| formula | space group | system | theory | result |
|---|---|---|---|---|
| barium mercury sulfide (Ba2HgS3) | Pnma | - | r²SCAN+rVV10 | formation energy -1.8 eV per atom |
| Ce-Cu-Zn compound CeCu2Zn3 | P6/mmm | (30-31) surface | r²SCAN | surface energy 1.3 J/m² |
| sodium tungsten nitride (Na3WN3) | Cc | - | r²SCAN | static dielectric constant 9 |
| ε-Ti2N | P42/mnm | - | phonons alone in r²SCAN, at 300 K | mean free path of electrons at 300 K in r2SCAN, with any correction for spin-orbit coupling 5.9 nm; phonon-limited resistivity at 300 K 22.93 μΩ cm |
| Y2Ni2Sn | Immm | (001) surface, no spin | PBEsol | work function 2.4 eV |
| SrGa5 | P6/mmm | - | r²SCAN | spread of the superconducting gap over the Fermi surface in r2SCAN 19 %; coherence length without defects in r2SCAN 55 nm; London penetration depth without defects in r2SCAN 43 nm; product of λ and the phonons' mean square energy in r2SCAN 151 meV²; logarithmic mean energy of the phonons that couple in r2SCAN 8.1 meV |
| scandium aluminum silicide (ScAlSi) | P-62m | - | r²SCAN, with independent particles | film's extinction coefficient k at 193 nm 2.46; film's refractive index n at 193 nm 1.23; thickness for an optical density of 3 at 193 nm 45 nm |
| W-Rh-Zn compound WRh2Zn | Fm-3m | - | r²SCAN | density 13.23 g/cm³; energy above competing phases 242 meV/atom; cohesive energy 5.19 eV/atom; states at Fermi level 1.09 per eV per atom |